DFT results

Within r²SCAN+rVV10, a surface Si atom (bonded to 3 N, and to O of the adsorbate; 0.2 Å below the adsorbate-free surface's top heavy atom; one of 2 alike) beside reacted H2O2 (split into 2 × OH (on Si)) on beta-Si₃N₄ (0001) (clean surface) (surface concentration Γ = 0.67 nm⁻²) (remark: the surface is metastable, as it has a lower form; other products may be lower) is found to have a shortest bond length Si-N of 1.71 Å, a longest bond length Si-N of 1.79 Å and a bond length Si-O (to the adsorbate) of 1.60 Å.